Computed values

tetragonal As4InSiZn2 (I-42m, #121) / r2SCAN / elastic modulus c11 88.5 GPa / elastic modulus c12 57.6 GPa / elastic modulus c13 57.4 GPa / elastic modulus c33 87.2 GPa / elastic modulus c44 34.9 GPa / elastic modulus c66 24.1 GPa
Sr2Rh2Sn3 (C2/m) / r2SCAN / Rh–Sn nearest-neighbor distance 2.69 Å / Sr–Rh nearest-neighbor distance 3.11 Å
Y2Ag2Si3 (Cmcm) / r2SCAN / electric field gradient (EFG) V_zz at silver nuclei -3.10 ×10²¹ V/m² / Ag quadrupolar asymmetry parameter η_Q 0.37
trigonal HfPd3Zn2 (P-3m1, #164) / r2SCAN / λ at the reflectance dip 400 nm / reflectivity at the dip 36 %